| crystal | space group | system | method | remark | result |
|---|---|---|---|---|---|
| CH3C(CH2)CH3(ads) on Mo3Si(110) with Si termination | - | - | rev-vdW-DF2 | - | zero-point energy change on adsorption 0.02 eV; net Bader charge on the adsorbate 0.02 e; work function change on adsorption (one adsorbate per 1.35 nm²) -0.53 eV; highest harmonic wavenumber of the adsorbate 3128 cm-1 |
| aqueous conversion of [Ce(H2PO4)(H2O)7]²⁺ (square antiprismatic, doublet, ligand bound by 1 phosphoryl O, protonated at phosphoryl O ×2) to [Ce(H2PO4)(H2O)6]²⁺ (capped trigonal prismatic, doublet, ligand bound by 1 phosphoryl O, protonated at phosphoryl O ×2) | - | balanced by liquid water; ligand, in any protonation state: phosphate | ωB97M-V/SMD//B3LYP-D4 with no outer waters | not checked against measurements | standard Gibbs energy change at 25 °C 2.5 kJ/mol |
| the gas-phase dissociation Si(SH)2 → Si(SH) + SH | - | - | PBE0-D3(BJ)//ωB97X-D3(BJ) | not checked against measurements | bond dissociation energy at 0 K 3.53 eV |
| the gas-phase dissociative electron attachment e⁻ + AlH2(OH) → AlH2 + OH⁻ | - | - | PBE0-D3(BJ)//ωB97X-D3(BJ) | not checked against measurements | thermochemical threshold energy at 0 K 3.72 eV |
| diamond cubic Si | - | point defect H_Si, charge state +1, off-site H (interstitial–vacancy-like), free-carrier scattering neglected, defect concentration 1×10²⁰ cm⁻³ | PBEsol (partly with r2SCAN force constants) + T-matrix and Boltzmann transport | the same calculation in r2SCAN missed its lab check on dopants that give free carriers; from a small supercell, whose images affect the defect strongly; rough, as an atom is too loosely held to be harmonic; sensitive to a small gap between the defect's levels | reduction of the lattice thermal conductivity at 300 K 77 %; added thermal resistivity at 300 K 26 m K/kW |
| initially clean amorphous Al2O3 with 7.2 O atoms per nm² each replaced by 2 F | - | 1.11 nm² surface cell | r2SCAN+rVV10 | a rebuilt layer, which a real surface needn't reach; one patch of a glass that a learned potential made; the slab may be too thin | mean Bader charge (added F bonded to 2 Al) -0.90 e; mean F-Al bond length (added F bonded to 2 Al) 1.823 Å |
| OH-terminated amorphous Ta2O5 (4.7 OH nm⁻²) | - | reaction O-H* + MoO2Cl2 → O-MoOCl2(OH)* at a full inhibitor layer of trimethoxy(propyl)silane (bound by Si(nPr)(OMe)3 + H* → SiC5H13O2* + CH4O; 1.6 per nm²), 1.27 nm² slab cell, gas phase at 10 Pa | transition-state theory on rev-vdW-DF2//r2SCAN+rVV10 | not checked against measurements; one patch of a glass that a learned potential made; the slab has a lower form; with estimated vibrations | log10 of the rate constant of the reaction from the adsorbed state in s⁻¹ (400 °C) 3.2 |
| hexagonal ZrCuGa | #194 | r²SCAN geometry | r2SCAN with spin–orbit coupling + Boltzmann transport with a constant mean free path | the same calculation in r2SCAN missed its lab check; the lattice has imaginary phonons at 295 K in one or more functionals | ordinary weak-field Hall coefficient at 295 K (negative if electron-like) (field along a) 0.615 ×10⁻¹⁰ m³/C; ordinary weak-field Hall coefficient at 295 K (negative if electron-like) (field along c) 4.65 ×10⁻¹⁰ m³/C; ordinary weak-field Hall coefficient at 295 K (negative if electron-like) (averaged over directions) 1.96 ×10⁻¹⁰ m³/C |
| a shorted capacitor of polar (Pca21) Hf0.5Zr0.5O2 (001) between Ti-ended TiN(111) electrodes | - | 8 cation planes thick, ordered alloy, rock-salt TiN strained to fit the film, abrupt single-domain model, polarization counted from cubic fluorite, with 1/6 O added for each outermost cation at its top interface, polarized away from the top interface | TASK on r2SCAN+rVV10 geometries | not checked against measurements; the film became distorted at an interface; the reference film became distorted at an interface | shift of the top interface's electron barrier from the stoichiometric interface's -0.06 eV |
| gas-phase dissociation ZnMe(SMe) → Zn(SMe) + CH3 | - | - | CCSD(T)//ωB97X-D3(BJ) | not checked against measurements | bond dissociation energy at 0 K 3.19 eV |
| Σ3 (111)[1-10] symmetric tilt CSL boundary in CsCl-type IrAl with Ir substituted by W | - | solute coverage of one atom per 0.62 nm² | r2SCAN | not checked against measurements; the fracture surfaces are metastable | Rice-Wang change in the work of separation per solute atom (negative if embrittling) (solute at its most stable site on either fracture surface) -1.18 eV; change in the work of separation per area (solute at its most stable site on either fracture surface) -0.30 J/m²; free-surface segregation energy from a substitutional site in bulk IrAl (negative if bound) (solute at its most stable site on either fracture surface) -0.81 eV |
| a-InZnO (In:Zn = 1:3) | - | O atom (bonded to 4 Zn; 2.58 Å from the defect) at interstitial H (charge +1; as a hydroxyl; nearest metals Zn at 2.3 Å, Zn at 2.4 Å, Zn at 2.5 Å, Zn at 2.6 Å and Zn at 2.7 Å) | HSE06 on r2SCAN geometries | such values missed their lab check; a learned potential made the glass | quadrupole coupling C_Q of ¹⁷O 2.72 MHz |
| hexagonal GaN(11-20) | #186 | wurtzite-type, 19.1 Å slab model cut between layers spaced 1.59 Å apart, gallium and nitrogen in both surface layers, geometry optimized in the (1×1) cell, gallium atom lying 0.21 Å deeper than the outermost atom | r2SCAN | - | outward displacement from the bulk site -0.21 Å; lateral displacement from the bulk site 0.23 Å; Bader charge 1.52 e; shortest Ga-N distance 1.835 Å |
| cubic CoSi2 | #225 | fluorite lattice, [111] tensile loading under constant 8 GPa hydrostatic confinement, all other strains free to relax, stress and strain as increments from the hydrostatic preload | PBEsol | - | true tensile stress (at 1% tensile strain) 2.57 GPa; true tensile stress (at 2.5% tensile strain) 6.19 GPa; true tensile stress (at 5% tensile strain) 11.1 GPa; true tensile stress (at 7.5% tensile strain) 14.3 GPa; true tensile stress (at 8.8% tensile strain) 14.8 GPa; true tensile stress (at 9.4% tensile strain) 15.0 GPa |
| second intermediate in the aqueous cleavage of the B-N bond of B(OH)2-NHBH2 (a cluster model of boron nitride) by acid hydrolysis with H3O⁺ | - | 3 further explicit waters, etchant at 1 mol/L, associative path; at this point: adduct | ωB97M-V/SMD//B3LYP-D4 | - | B-N Wiberg bond order (bond to the leaving group) 0.45; intrinsic atomic orbital charge on the central B 0.93 e; intrinsic atomic orbital charge on the leaving N -0.76 e |
| Si3Ge (P-4m2) with Sn on 2.08% of the Ge sites (2.5×10²⁰ cm⁻³) | - | ordered alloy, periodic array of neutral dopants, at the undoped r2SCAN lattice, no spin-orbit coupling | LAK on r2SCAN geometries | the same calculation in HSE06 missed its lab check | theoretical change in the band gap on doping (between the host-like band edges) -0.012 eV |
| CH2(ads) → CH(ads) + H(ads) on the Mo(110) surface | - | - | rev-vdW-DF2 | this method missed its lab check | activation barrier from the adsorbed reactant 0.17 eV |
| a-InGaO (In:Ga = 1:1) | - | In atom (bonded to 6 O; 2.75 Å from the defect) at an O vacancy (charge 0; the missing O was bonded to 3 In and 1 Ga; nearest metals Ga at 1.7 Å, In at 2.0 Å, In at 2.5 Å, In at 2.7 Å and In at 3.2 Å) | r2SCAN | such values missed their lab check, which had only other elements; a learned potential made the glass; it may ionize in a larger cell | quadrupole coupling C_Q of ¹¹⁵In -191 MHz; field-gradient asymmetry η 0.30 |
| Ba2Bi | I4/mmm | r2SCAN structure | PBEsol | without dispersion, so weakly bound layers or chains may lie too far apart | mean Fermi velocity 3.08 ×10⁵ m/s |
| rearranged form of amorphous Si3N4 with NH2 and NH, after adsorbing 6.9 HF per nm² | - | removal of one surface atom as NH3(g), 1.16 nm² cell | rev-vdW-DF2//r2SCAN+rVV10 | not checked against measurements; a rebuilt layer, which a real surface needn't reach; an upper bound; one patch of a glass that a learned potential made | removal energy (at the easiest site found, with any ligands taken from the surface) 0.49 eV |
| clean Si(001)-2×1 | - | reaction NH3(g) → NH2* + H* (dissociative adsorption; NH2 goes to the Si atom and H to the Ge atom) at the two atoms of one dimer (bare Si and bare Ge), 2.36 nm² cell | transition-state theory on rev-vdW-DF2//r2SCAN+rVV10 | r2SCAN+rVV10 missed its lab check on barriers | log10 of the rate of crossing the barrier in s⁻¹ (from the gas at 1 Torr, per free site, 400 °C) 4.6; log10 of the rate of crossing the barrier in s⁻¹ (from the gas at 1 Torr, per free site, 600 °C) 4.0; log10 of the rate of crossing the barrier in s⁻¹ (from the gas at 1 Torr, per free site, 800 °C) 3.8; log10 of the rate of crossing the barrier in s⁻¹ (from the gas at 1 Torr, per free site, 1000 °C) 3.6; log10 of the rate constant of crossing the barrier in s⁻¹ (from the adsorbed state, 400 °C) 5.0; log10 of the rate constant of crossing the barrier in s⁻¹ (from the adsorbed state, 600 °C) 6.8 |
| free-standing ZrO2 slab (parent phase: cubic Fm-3m, orientation: (100), cation layers: 8) | - | clean surface, symmetry-constrained | HSE06 on r2SCAN+rVV10 geometries | not checked against measurements; keeps its phase only while its symmetry is held | surface energy (mean of both faces) 2.28 J/m2; energy relative to the bulk monoclinic (P21/c) phase 629.7 meV per cation; magnitude of the difference between its faces' vacuum levels 0.00 eV |
| an O vacancy in amorphous Ga-Zn oxide (Ga:Zn = 1:5) | - | 150-atom sample no. 6 | HSE06 | a learned potential made the glass; not checked against measurements; the RPA puts such levels lower in energy; corrected for the glass's own relaxation | transition level below conduction band (+2/0, between each charge's most stable site) -0.06 eV |
| m-HfO2 | - | point defect Mo_Hf, charge -2, spin 1, about C1 symmetry, nucleus: Hf with 7 O at 2.03 to 2.25 Å, 3.16 Å from the atom with the most spin | PBEsol on HSE06 geometries | this charge is never the stable one | net spin on the atom (in its Voronoi cell) -0.001 electrons |